Simulation summary

We ran fully quasi-harmonic phonons in HSE06 (with r²SCAN's k-mesh correction) on tetragonal Mg2GeO4 in I-42d and found that its mean linear thermal expansion at 300 K in the full quasi-harmonic approximation by HSE06 is 2.0 10⁻⁶/K.
When La3Si6N11 in P4bm is calculated with fully quasi-harmonic phonons in HSE06 (with r²SCAN's k-mesh correction), the mean linear thermal expansion at 300 K in the full quasi-harmonic approximation by HSE06 is 3.1 10⁻⁶/K.
When orthorhombic ScSbO4 in Cmmm is calculated with fully quasi-harmonic phonons in HSE06 (with r²SCAN's k-mesh correction), the mean linear thermal expansion at 300 K in the full quasi-harmonic approximation by HSE06 is 4.2 10⁻⁶/K.
We ran fully quasi-harmonic phonons in HSE06 (with r²SCAN's k-mesh correction) on rhombohedral Mg2Ca3O2N2 in R-3m and found that its mean linear thermal expansion at 300 K in the full quasi-harmonic approximation by HSE06 is 12.8 10⁻⁶/K.